Calculated properties

| formula | system | method | remark | result |
|---|---|---|---|---|
| amorphous SiO2 with 4.1 OH per nm² | reaction O-H* + IiPr → O* and (IiPr·H)* (IiPr = 1,3-diisopropylimidazol-2-ylidene), 1.45 nm² cell, gas at 10 Pa | transition-state theory on rev-vdW-DF2//r²SCAN+rVV10 | this method missed its lab check on sticking probabilities; no saddle was found; one patch of a glass that a learned potential made; the reference surface relaxed to a lower form; the slab has a lower form | log₁₀ of the forward reaction rate per surface site (s⁻¹) at 250 °C, back reaction ignored 4.3 |
| bare Mo(110) | reaction MoO2Cl2 → MoO2Cl* + Cl* at a full inhibitor layer of diethyl sulfide (bound by Et2S → C2H5S* + C2H5*; 2.6 per nm²), 1.54 nm² cell, gas at 10 Pa | transition-state theory on r²SCAN+rVV10 | not checked against measurements; the inhibitors move aside, over an unknown barrier; with estimated vibrations | log₁₀ of the forward reaction rate per surface site (s⁻¹) at 400 °C, back reaction ignored 4.2 |
| a-Si3N4 with 4.3 F/nm² and 4.3 NH/nm² | reaction MoF6 → MoF5* + F* (opening one of the surface's Si-N bonds), 1.16 nm² periodic slab, gas held at 10 Pa | transition-state theory on optB88-vdW//r²SCAN+rVV10 | r2SCAN+rVV10 missed its lab check on sticking probabilities; a higher saddle may lie on the way; its edge-sharing tetrahedra may be unusually reactive; no saddle was found; one patch of a glass that a learned potential made; the slab has a lower form | log₁₀ of the forward reaction rate per surface site (s⁻¹) at 250 °C, back reaction ignored 4.2 |
| model of the native oxide film on cobalt, wurtzite CoO(0001) with bridging OH at a surface density of 5.7 nm⁻² | reaction [C5H7O2]* + MoCl5 → Cl* + [C5H7O2]MoCl4* at a full inhibitor layer of acetylacetone (enol) (bound by Hacac + OH* → C5H7O2* + H2O; 2.8 per nm²), less one molecule per cell,, 1.40 nm² periodic slab, gas held at 10 Pa | transition-state theory on r²SCAN+rVV10 | not checked against measurements; with estimated vibrations | log₁₀ of the forward reaction rate per surface site (s⁻¹) at 400 °C, back reaction ignored 4.1 |